{"formula": "an O vacancy with added F near the interface of Al-doped HfO2/SiO2 on Si(001)", "case": "0.5 Å into the amorphous SiO2 from interface 2, the first interface of SiO2 with HfO2", "xc": "DFT-r2SCAN", "remark": "one site in one model; one charge is only metastable; the passivant doesn't stay bonded at the defect; the same calculation in HSE06 missed its lab check", "0/-1 trap level above the silicon valence band edge [eV]": -1.39}
{"formula": "otherwise Cl-passivated Si(001)-(2 × 1) surface", "case": "reaction P(SiH3)3(g) → P(SiH3)2* + SiH3* (dissociative adsorption) at the two atoms of one dimer (bare Si and bare Si), computational cell spanning 2.36 nm^2", "xc": "rev-vdW-DF2//r2SCAN+rVV10", "remark": "not checked against measurements", "energy change on reactant adsorption (adsorbed minus separated) [eV]": -1.36, "reaction energy ΔE_r with respect to the isolated reactants [eV]": -2.12}
{"formula": "surface reaction HCOOH_ads → HCOO_ads + H_ads on Rh(211) with 5.6 × 10¹⁴ cm⁻² of preadsorbed Cl", "case": "periodic surface cell of 1.07 square nanometres", "xc": "harmonic transition-state theory on r2SCAN+rVV10//rev-vdW-DF2", "remark": "the same calculation in rev-vdW-DF2 missed its lab check on clean surfaces' barriers; any barrier to entering the layer is left out; the slab's lower magnetic state isn't used", "base-10 logarithm of the reaction probability per incident gas molecule at 300 °C, if not blocked by the layer": -0.6}
{"formula": "Si/Mg(0001) (single adatom)", "xc": "transition-state theory on r2SCAN+rVV10", "remark": "this method missed its lab check on barriers; only a scale, as the barrier is under 3 kT", "surface-diffusion hop rate per path, lowest-barrier direction, 250 °C [s⁻¹]": 3.2e+11, "surface-diffusion hop rate per path, lowest-barrier direction, 400 °C [s⁻¹]": 6e+11}
{"formula": "substitutional P on the In site near the interface of In0.5Ga0.5As grown pseudomorphically on InP(001)", "case": "InP side of interface 1, d = 1.0 Å, NN = 2 As + 2 P", "xc": "DFT-HSE06", "remark": "one site in one model; one charge is only metastable; this method missed its lab check; includes rebonding", "vertical charge transition level above the In0.5Ga0.5As VBM (charge -1 → 0) [eV]": 0.77, "E_relax after vertical transition (-1 → 0) [eV]": 0.43, "mass-weighted atomic displacement on charge capture or emission, ΔQ (0/-1) [amu^½ Å]": 10.4}
{"formula": "gas-phase abstraction MoHCp(CO)3 + Cl → MoCp(CO)3 + HCl", "xc": "transition-state theory with Eckart tunneling on PBE0-D3(BJ)//ωB97X-D3(BJ)", "remark": "not checked against measurements; in ωB97M-V at 300 °C it's limited by collisions, so only an upper bound; overstated, as the saddle lies below the reactants", "log10(k_∞/cm³ molecule⁻¹ s⁻¹) at 100 °C": -9.4, "log10(k_∞/cm³ molecule⁻¹ s⁻¹) at 200 °C": -9.4, "log10(k_∞/cm³ molecule⁻¹ s⁻¹) at 300 °C": -9.3, "log10(k_∞/cm³ molecule⁻¹ s⁻¹) at 400 °C": -9.3}
{"formula": "α-cristobalite SiO2(101) surface with 4.9 single silanol groups/nm²", "case": "reaction O-AlEt2* + H → O-AlEt* + C2H6 (ligand's removal by a hydrogen atom; following O-H* + AlEt3 → O-AlEt2* + C2H6; the grafted Al is bonded to one O and one OH of the surface), computational cell spanning 1.63 nm^2", "xc": "r2SCAN+rVV10", "remark": "charges from the smooth valence density", "net charge on the reacting Al atom from Bader analysis of the transition state [e]": 2.23, "net charge on the reacting C atom from Bader analysis of the transition state [e]": -0.56, "net charge on the reacting H atom from Bader analysis of the transition state [e]": -0.11}
{"formula": "H interstitial in amorphous In-Ti-O (In:Ti = 5:1)", "case": "independent structural model 1 with 155 atoms", "xc": "HSE06 + transition-state theory with r2SCAN prefactors", "remark": "a learned potential made the glass; the activation energy is too high, to judge by measurements on In-Ga-Zn oxides; the highest saddle's energy is only estimated", "Arrhenius E_a of defect diffusivity D, charge +1, 100–400 °C [eV]": 1.34, "log10 D_0 (cm²/s), q = +1, 100–400 °C": -0.9}
{"formula": "Mo(110)/wz-Al0.67Sc0.33N(0001)/Mo(110) heterostructure under short-circuit conditions", "case": "8 cation planes thick, ordered alloy with zigzag chains of the rarer cation, bcc Mo strained to fit the film, abrupt single-domain model, with 1/3 N removed and 1/3 O added for each outermost cation at its top interface, polarized away from the top interface, planes counted from the interface that the polarization points away from", "xc": "r2SCAN+rVV10", "remark": "not checked against measurements", "polar cation–anion offset (out of plane, cation plane no. 8) [Å]": 0.55}
{"formula": "clean Mo(110)", "case": "C atom (bonded to 3 H and O; one of 3 alike) of intact adsorbed Si(nPr)(OMe)3, adsorbed at an areal density of 0.65/nm²", "xc": "PBEsol ΔSCF on r2SCAN+rVV10 geometries", "remark": "its lab check passed, but had no case like this; at best metastable, as a reacted form is lower", "C 1s binding energy (referenced to the Fermi level, calibrated to one measured line) [eV]": 286.59}
{"formula": "reaction Cu(CF3C(O)CC(CF3)O)(cod)* → Cu(cod)* + CF3C(O)CC(CF3)O* on Al/Cu-terminated θ-CuAl2(101)", "case": "cod: 1,5-cyclooctadiene", "xc": "rev-vdW-DF2", "remark": "the saddle has no imaginary mode on a rigid slab", "d_TS(Cu-O), breaking bond [Å]": 2.23, "Q_ads^TS (Bader, net) [e]": -1.53, "ZPE(TS) − ZPE(reactant state) [eV]": 0.02}
{"formula": "clean W(100)", "case": "one impact of a neutral 25 eV He atom, normally incident, aimed 1.86 Å from one top-layer W atom and 1.99 Å from another, substrate temperature 0 K, depths relative to the highest substrate atom, negative above it", "xc": "r2SCAN molecular dynamics", "remark": "one trajectory, not a mean", "kinetic energy of the substrate at t = 456.3 fs [eV]": 4.18}
{"formula": "gaseous HfI3", "case": "partial pressure 10 Pa in 100 Pa of N2", "xc": "unimolecular rate theory on PBE0-D3(BJ)", "remark": "the same calculation in ωB97M-V missed its lab check on main-group rates", "log10 of the upper limit to the total single-step unimolecular decomposition rate in s⁻¹ at 100 °C": -35.4, "log10 of the upper limit to the total single-step unimolecular decomposition rate in s⁻¹ at 200 °C": -25.3, "log10 of the upper limit to the total single-step unimolecular decomposition rate in s⁻¹ at 300 °C": -18.8, "log10 of the upper limit to the total single-step unimolecular decomposition rate in s⁻¹ at 400 °C": -14.2}
{"formula": "diamond-cubic Ge", "case": "(O_{i}–N_{Ge}) defect complex, at the measured lattice, charge +1, Cs symmetry, local vibrational mode: the 5th highest of 5", "xc": "DFT-r2SCAN", "mode kinetic energy fraction on the defect N": 0.84, "kinetic energy fraction of the mode localized on a Ge neighbor at 1.75 Å from the defect O": 0.05, "kinetic energy fraction of the mode localized on a Ge neighbor at 2.05 Å from the defect N": 0.04, "displacement angle θ relative to ⟨110⟩ (defect N) [deg]": 0}
{"formula": "amorphous In-Ga-Zn-O (In:Ga:Zn = 1:1:4)", "case": "O atom (bonded to 4 Zn; 2.85 Å from the defect) at an O vacancy (charge 0; the missing O was bonded to 3 Zn; nearest metals Zn at 1.6 Å, Zn at 1.7 Å, Zn at 2.1 Å, Zn at 3.0 Å and Zn at 3.0 Å)", "xc": "DFT-r2SCAN", "remark": "such values missed their lab check; a learned potential made the glass", "¹⁷O C_Q [MHz]": 2.04, "EFG asymmetry parameter η": 0.28}
{"formula": "cubic Cu", "sg": "Fm-3m", "case": "vacancy-mediated migration of Bi, substitutional on the Cu site, paired with V_Cu", "xc": "optB86b-vdW on r2SCAN geometries", "remark": "the same calculation in r2SCAN missed its lab check on differences between solutes", "intrinsic diffusion activation energy (equilibrium vacancies) [eV]": 1.39, "activation energy of diffusion at a fixed vacancy concentration [eV]": 0.25}
{"formula": "pristine TiN (100) facet", "case": "surface Ti atom (bonded to 5 N, and to C of the adsorbate; 0.1 Å above the adsorbate-free surface's top heavy atom) beside intact adsorbed HCHO, adsorbed at an areal density of 0.86/nm²", "xc": "PBEsol ΔSCF on r2SCAN+rVV10 geometries", "remark": "its lab check passed, but had no case like this; its calibration, in a metal, may not carry over", "Ti 2p3/2 binding energy (referenced to the Fermi level, calibrated to one measured line) [eV]": 454.92}
{"formula": "wurtzite AlN", "sg": "P63mc", "case": "Ca on Al's site next to Zr on Al's site, charge 0, atom: N with 2 Al at 1.85 Å, 1 Zr at 2.00 Å and 1 Ca at 2.23 Å, 2.0 Å from the defect", "xc": "PBEsol ΔSCF on r2SCAN geometries", "remark": "such values missed their lab check", "ΔBE(N 1s) vs. defect-free bulk [eV]": -0.47}
{"formula": "gas-phase reaction WOFI3 + HI → WOI4 + HF", "xc": "CCSD(T)//ωB97X-D3(BJ)", "remark": "the same calculation in ωB97M-V missed its lab check on activation energies; its basis overbinds saddles with such heavy atoms, so the barrier is probably too low", "activation enthalpy ΔH‡ at 298 K for the singlet pathway from isolated reactants [kJ mol⁻¹]": 39.3}
{"formula": "solid Sr(hmds)2(tmeda)", "case": "C2/c phase, molecular solid, 2 formula units in each primitive cell", "xc": "rev-vdW-DF2", "mean Sr-N bond length [Å]": 2.595, "shortest intermolecular H···H distance [Å]": 2.12, "intermolecular d_min(C···H) [Å]": 2.93, "shortest intermolecular C···C distance [Å]": 3.86}
{"formula": "monoclinic ZrO2", "sg": "P21/c", "case": "In on Zr's site, charge 0, spin 1/2, about C1 symmetry, nucleus: O with 2 Zr at 2.09 to 2.13 Å and 1 O at 2.33 Å, with the most spin", "xc": "PBEsol on HSE06 geometries", "remark": "a lower, rearranged state exists", "Fermi contact hyperfine coupling a_iso of ¹⁷O [MHz]": -25.8, "A_dip(¹⁷O) (A∥ = A_iso + 2A_dip) [MHz]": -74.6, "¹⁷O quadrupole coupling constant [MHz]": -8.66, "spin density integrated over the atom's Voronoi cell [electrons]": 0.495}
{"formula": "reactant complex (RC) of the protolysis Ru(OH)Cl3(g) + H2O(g) → Ru(OH)2Cl2(g) + HCl(g)", "case": "spin singlet", "xc": "r2SCAN-D4//ωB97X-D3(BJ)", "remark": "not checked against measurements", "ΔH(298 K) relative to separated reactants [kJ mol⁻¹]": -87.7}
{"formula": "gas-phase abstraction Co(EtCp)2 + H → Co(cyclo[C(CH2CH2)CHCHCHCH])(EtCp) + H2", "xc": "transition-state theory with Eckart tunneling on r2SCAN-D4//ωB97X-D3(BJ)", "remark": "not checked against measurements", "log10(k_∞/cm³ molecule⁻¹ s⁻¹) at 100 °C": -12.1, "log10(k_∞/cm³ molecule⁻¹ s⁻¹) at 200 °C": -11.8, "log10(k_∞/cm³ molecule⁻¹ s⁻¹) at 300 °C": -11.6, "log10(k_∞/cm³ molecule⁻¹ s⁻¹) at 400 °C": -11.4}
{"formula": "third intermediate in the aqueous cleavage of the Si-O bond of SiF3-OSi(OH)3 (a cluster model of SiO2) by water (helped by acetic acid)", "case": "3 further explicit waters, etchant at 1 mol/L, associative path; at this point: adduct", "xc": "B3LYP-D4/C-PCM", "Si-O bond distance (bond to the leaving group) [Å]": 1.960}